At the r2SCAN meta-GGA level, Cd substituting for Zn in Hf4ZnN3 (P63/mmc) (1 in 6) shows a substitution energy of 0.27 eV. At the PET-MAD-S 1.6 (machine-learned potential) level, Pb substituting for In (site 2 of 4) in In4Ga3P3Sb4 (P1) (1 in 8) shows a substitution energy of 0.93 eV. According to optB86b-vdW, substitutional phosphorus on the germanium site (site 2 of 5) in Sn2Ge5 (P-1) (1 in 20) (remark: doubtful: it includes the strain energy of another functional's geometry) has a substitution energy of 0.38 eV. At the GGA-PBEsol level, substitutional platinum on the tantalum site (site 2 of 2) in TaIr (Pmma) (1 in 12) shows a substitution energy of -0.13 eV. At the HSE06 hybrid DFT level, P substituting for Ga in SC16 GaAs (Pa-3) (1 in 16) (remark: doubtful: it includes the strain energy of another functional's geometry) shows a substitution energy of 1.70 eV. According to PET-OMAD-S (machine-learned potential), Pd substituting for Rh in IrRhNi2 (I-4m2) (1 in 9) has a substitution energy of 0.45 eV. At the r²SCAN+rVV10 level, substitutional antimony on the tin site (site 2 of 2) in Sn2BiTaO6 (R3) (1 in 8) (remark: doubtful) shows a substitution energy of 1.90 eV. According to r2SCAN meta-GGA, substitutional platinum on the magnesium site in zinc-blende MgSe (F-43m) (1 in 27) has a substitution energy of 4.62 eV. At the optB88-vdW level, substitutional rhenium on the silver site in chalcopyrite AgInTe2 (1 in 10) (remark: doubtful: it includes the strain energy of another functional's geometry) shows a substitution energy of 3.39 eV. At the r2SCAN meta-GGA level, substitutional niobium on the titanium site (next to 2 Co, 4 Cu and 8 Ti) in Ti2CoCu (P4mm) (1 in 16) shows a substitution energy of 0.19 eV. At the PET-OMat-S+D3(BJ) (machine-learned potential) level, P substituting for Cu in chalcopyrite CuAlSe2 (I-42d) (1 in 10) shows a substitution energy of 2.52 eV. According to HSE06 hybrid DFT, substitutional lanthanum on the yttrium site in Mg3Y3PdGa2 (P31m) (1 in 9) has a substitution energy of 0.24 eV. According to DFT-LDA, substitutional germanium on the titanium site in hexagonal TiB2 (1 in 8) (remark: doubtful: it includes the strain energy of another functional's geometry) has a substitution energy of 7.24 eV. According to GGA-PBEsol, Ca substituting for La in La2AgF8 (C2/m) (1 in 6) has a substitution energy of 3.92 eV. According to GGA-PBEsol, Zr substituting for Ca in Ca2PdCuP2 (P-6m2) (1 in 18) (remark: doubtful) has a substitution energy of -0.06 eV. According to vdW-DF2, As substituting for Sb in Ni2SnSb (Pmmn) (1 in 8) (remark: doubtful: it includes the strain energy of another functional's geometry) has a substitution energy of 0.04 eV. At the r2SCAN meta-GGA level, substitutional zirconium on the yttrium site in yttrium aluminum garnet (Y3Al5O12) (1 in 12) shows a substitution energy of 2.23 eV. According to HSE06 hybrid DFT, substitutional carbon on the oxygen site (site 2 of 2) in MgSiO3 post-perovskite (1 in 36) has a substitution energy of 8.40 eV. According to r²SCAN+rVV10, Mn substituting for Ru in Ba2MgRuO6 (Fm-3m) (1 in 4) (remark: not the ground state) has a substitution energy of -0.78 eV. According to HSE06 hybrid DFT, substitutional carbon on the nitrogen site (6-fold site) in ZnHfN2 (P3m1) (1 in 18) (remark: doubtful: it includes the strain energy of another functional's geometry) has a substitution energy of 3.61 eV. At the PET-OMat-S (machine-learned potential) level, substitutional antimony on the iridium site in IrCuAl2 (Cmme) (1 in 8) shows a substitution energy of 5.31 eV. At the BEEF-vdW level, substitutional calcium on the magnesium site in MgLa2Cu4Si3 (P-4m2) (1 in 4) (remark: doubtful: it includes the strain energy of another functional's geometry) shows a substitution energy of 0.66 eV. According to r²SCAN+SOC, substitutional copper on the gold site in Mg2Y3Au2AgIn (Cm) (1 in 6) (remark: doubtful: it includes the strain energy of another functional's geometry) has a substitution energy of 1.66 eV. According to PET-OMat-S (machine-learned potential), substitutional barium on the lanthanum site in LaYIrZn (F-43m) (1 in 8) has a substitution energy of 1.42 eV. At the PET-OMat-S (machine-learned potential) level, substitutional indium on the vanadium site in V4PS8 (F-43m) (1 in 8) shows a substitution energy of 1.48 eV. At the GGA-PBEsol level, substitutional cadmium on the zinc site (14-fold site) in LaPd4Zn8 (C2/m) (1 in 16) shows a substitution energy of 0.14 eV. According to HSE06 hybrid DFT, substitutional bromine on the selenium site in Sc5SeS4 (R-3m) (1 in 4) (remark: doubtful: it includes the strain energy of another functional's geometry) has a substitution energy of 1.42 eV. At the mBEEF level, As substituting for S in Cu2B2SSe3 (C2) (1 in 4) (remark: doubtful: it includes the strain energy of another functional's geometry) shows a substitution energy of 1.30 eV. At the vdW-DF2 level, substitutional tellurium on the indium site in rock-salt InN (1 in 16) shows a substitution energy of 1.86 eV. At the GGA-PBEsol level, substitutional boron on the silicon site (site 3 of 4) in SiGe (R3) (1 in 24) (remark: doubtful) shows a substitution energy of 0.61 eV. At the PET-OMat-S (machine-learned potential) level, substitutional molybdenum on the titanium site (14-fold site) in Ti3MnRh2 (P4/mmm) (1 in 12) shows a substitution energy of 1.51 eV. At the GGA-PBEsol level, substitutional beryllium on the indium site in Ti2InN MAX phase (1 in 8) shows a substitution energy of 0.93 eV.